## Zn<sub>4</sub>MgTe<sub>5</sub> (P3m1), (10-11) facet
r2SCAN+rVV10 results
surface energy: 0.45 J/m2

## TlSe-type GaInTe<sub>2</sub> (I4/mcm), (100) facet
RPBE results
surface energy: 0.04 J/m2

## BaCuO2 (Cmcm), (010) surface
r2SCAN results
surface energy: 0.64 J/m2

## MnBa<sub>2</sub>O<sub>3</sub> (C2/c), (10-1) facet
r2SCAN results
surface energy: 0.64 J/m2